crystal & symmetry & functional & remark & result & observed \\
\hline
Al$_{25}$Si$_{4}$ & I$\bar{4}$3m & r2SCAN & - & formation energy per atom 0.15 eV per atom & - \\
ScAl2 & P63/mmc & r2SCAN & - & volume per atom 17.9 Å^3/atom & - \\
CsKHfMoN$_{4}$(221) & P2$_{1}$3 & r2SCAN & perhaps lowered by a distortion & surface energy per unit area 1.26 J m-2 & - \\
bismuth oxide & C2/c & r2SCANh & - & formation energy per atom -1.21 eV per atom & Bi2O3 (P21/c): formation enthalpy -138 kcal/mol (298 K) \\
Rb$_{2}$Na$_{2}$Sn$_{2}$Sb$_{2}$BrCl & R3m & r2SCAN & - & bulk modulus B 22 GPa & - \\
AlNOF$_{4}$ & Pbcm & BSE on r2SCAN & - & linear dichroism in O K-edge XAS 14.04 Mb; energy of the first O K-edge peak below the conduction band minimum (BSE) 6.6 eV & - \\
Zn$_{3}$SeS$_{2}$ & Imm2 & r2SCAN & - & G 34 GPa; Young's modulus 88 GPa & - \\
Cs$_{2}$HgZn$_{2}$GeTe$_{6}$(110) & C2/c & r2SCAN & - & surface energy per unit area 0.22 J m-2 & - \\
GaTeCl & Pnnm & HSE06+D3 & - & theoretical minimum vertical gap between the valence and conduction bands 3.17 eV; D$_{calc}$ 4.65 g/cc; energy relative to competing phases -44 meV atom⁻¹ & GaTeCl (phase not stated): density 4.17 g/cm³ \\
HfO2 & C2/m & PBE0, of the electrons alone, at long wavelengths & - & birefringence Δn 0.068; RI 1.887 & HfO2 (phase not stated): refractive index 1.95 (infrared) \\
MgNi3O7 & R-3 & r2SCAN & - & bulk modulus B 114 GPa & - \\
Pb$_{2}$Mn$_{3}$O$_{8}$ & P2$_{1}$3 & r2SCAN & - & D$_{calc}$ 6.78 g/cc; energy relative to competing phases 90 meV atom⁻¹; cohesive energy of the solid 4.66 eV per atom & - \\